Simulation summary

Formula & Theory & Remark & log10 of the rate constant for desorption in s⁻¹ at 200 °C & log10 of the rate constant for desorption in s⁻¹ at 300 °C & log10 of the rate constant for desorption in s⁻¹ at 400 °C \\
\hline
SiCl3OH adsorbed on Mo/Si-terminated tetragonal MoSi2(110) & detailed balance with unit sticking on r²SCAN+rVV10//rev-vdW-DF2 & the same calculation in rev-vdW-DF2 missed its lab check on binding energies & 0.9 & 3.7 & 5.6 \\
C2H4 adsorbed on N/Ti-terminated TiN(100) & detailed balance with unit sticking on rev-vdW-DF2 & this method missed its lab check on binding energies & 11.3 & 11.9 & 12.3 \\
adsorbed SiI3N(CH3)2 on Si-terminated tetragonal WSi2(112) & detailed balance with unit sticking on rev-vdW-DF2 & this method missed its lab check on binding energies & 7.1 & 9.1 & 10.6 \\
I2 on the γ-TiAl(110) surface terminated by Al & detailed balance with unit sticking on rev-vdW-DF2 & this method missed its lab check on binding energies & 2.3 & 4.5 & 6.0 \\
Al(CH3)3 adsorbate on Ru(0001) & detailed balance with unit sticking on optB88-vdW//rev-vdW-DF2 & the same calculation in rev-vdW-DF2 missed its lab check on binding energies; some starts fell apart, so it may be short-lived & 0.1 & 3.3 & 5.5 \\
adsorbed cyclopentadiene (C5H6) on Rh(111) & detailed balance with unit sticking on r²SCAN+rVV10//rev-vdW-DF2 & the same calculation in rev-vdW-DF2 missed its lab check on binding energies; the slab's lower magnetic state isn't used & -9.9 & -5.1 & -1.7 \\
CH3OH adsorbed on the (110) facet of Al3Ti with Al as the terminating layer & detailed balance with unit sticking on optB88-vdW//rev-vdW-DF2 & the same calculation in rev-vdW-DF2 missed its lab check on binding energies & 9.1 & 10.2 & 11.0 \\
cyclo[C(CH3)CH2CH2CH2CH]* on Ir(211) & detailed balance with unit sticking on optB88-vdW//rev-vdW-DF2 & the same calculation in rev-vdW-DF2 missed its lab check on binding energies & -5.1 & -1.1 & 1.7 \\
CH3N(CH3)CHCH2 on a NiSi(010) surface terminated by both Ni and Si atoms (indexed with b < a < c) & detailed balance with unit sticking on optB88-vdW//rev-vdW-DF2 & the same calculation in rev-vdW-DF2 missed its lab check on binding energies & -1.5 & 2.2 & 4.7 \\
AlCl2F on the mixed aluminum/iridium-terminated IrAl (110) surface & detailed balance with unit sticking on r²SCAN+rVV10//rev-vdW-DF2 & the same calculation in rev-vdW-DF2 missed its lab check on binding energies & -8.5 & -4.0 & -0.9 \\
SiH3Cl adsorbate on Mo(321) & detailed balance with unit sticking on r²SCAN+rVV10//rev-vdW-DF2 & the same calculation in rev-vdW-DF2 missed its lab check on binding energies; some starts fell apart, so it may be short-lived & -11.0 & -6.3 & -3.0 \\
cyclo[CH2CH2CH2CH2CH2] adsorbed on N-terminated ε-TaN(10-11) & detailed balance with unit sticking on rev-vdW-DF2 & this method missed its lab check on binding energies & 8.7 & 10.0 & 10.9 \\
C2H2 on the mixed cobalt/silicon-terminated CoSi (100) surface & detailed balance with unit sticking on r²SCAN+rVV10//rev-vdW-DF2 & the same calculation in rev-vdW-DF2 missed its lab check on binding energies; the slab's lower magnetic state isn't used & -6.2 & -2.1 & 0.8 \\
surface-bound Cl atom on Si-terminated NbSi2(10-12) & detailed balance with unit sticking on rev-vdW-DF2 & this method missed its lab check on binding energies & -24.8 & -17.9 & -13.1 \\
SiH3F adsorbed on Si/Ti-terminated C54-TiSi2(131) (axes a < b < c) & detailed balance with unit sticking on optB88-vdW//rev-vdW-DF2 & the same calculation in rev-vdW-DF2 missed its lab check on binding energies & 4.0 & 6.2 & 7.7 \\
WO2F adsorbate on W(110) & detailed balance with unit sticking on RPBE//rev-vdW-DF2 & the same calculation in rev-vdW-DF2 missed its lab check on binding energies & -22.2 & -15.1 & -10.2 \\
Si3H8 adsorbed on the (111) facet of CoSi2 with Si as the terminating layer & detailed balance with unit sticking on r²SCAN+rVV10//rev-vdW-DF2 & the same calculation in rev-vdW-DF2 missed its lab check on binding energies; an adsorbed state has a lower form, perhaps behind a barrier & 11.8 & 12.6 & 13.0 \\
H2O on the mixed aluminum/nickel-terminated NiAl (110) surface & detailed balance with unit sticking on optB88-vdW//rev-vdW-DF2 & the same calculation in rev-vdW-DF2 missed its lab check on binding energies & 9.9 & 10.7 & 11.3 \\
surface-bound Br atom on Al-terminated Al3Ta(110) & detailed balance with unit sticking on rev-vdW-DF2 & this method missed its lab check on binding energies & -22.1 & -15.9 & -11.5 \\
CH3CN adsorbate on Cu(111) & detailed balance with unit sticking on r²SCAN+rVV10//rev-vdW-DF2 & the same calculation in rev-vdW-DF2 missed its lab check on binding energies & 8.7 & 9.7 & 10.4 \\
N2 adsorbed on Si-terminated PtSi(011) (axes b < a < c) & detailed balance with unit sticking on rev-vdW-DF2 & this method missed its lab check on binding energies & 12.3 & 12.3 & 12.3 \\
RuCl4 adsorbed on the (100) facet of RuAl with Al as the terminating layer & detailed balance with unit sticking on rev-vdW-DF2 & this method missed its lab check on binding energies & -53.9 & -41.4 & -32.6 \\
I atom adsorbed on the Al/Rh-terminated (110) surface of RhAl & detailed balance with unit sticking on optB88-vdW//rev-vdW-DF2 & the same calculation in rev-vdW-DF2 missed its lab check on binding energies & -18.2 & -12.6 & -8.7 \\
CH2CHCCH(ads) on Al-terminated CuAl2(001), θ phase & detailed balance with unit sticking on rev-vdW-DF2 & this method missed its lab check on binding energies & -8.9 & -4.0 & -0.6 \\